Simulation summary

Compound & Symmetry & Case & Method & Remark & Result \\
\hline
Sc$_2$Ge$_2$Se$_5$ & P$\bar{3}$m1 & - & DFT-LDA & doubtful: it includes the strain energy of another functional's geometry & enthalpy of formation -1.00 eV per atom \\
Zr$_4$AgZn & Cmmm & - & PBE+D2 & - & density of states within about 0.4 eV of the Fermi energy 0.915 states/eV per atom \\
Hg3Zn3S4Se2 & P3m1 & Cl substituting for Se (next to 4 Hg), 1 in 6 & DFT-LDA & doubtful: it includes the strain energy of another functional's geometry & energy of substitution -0.14 eV \\
(100) NiBaS$_2$ surface & P4/nmm & thickness t = 6.5 Å & r²SCAN & - & work function φ 3.96 eV \\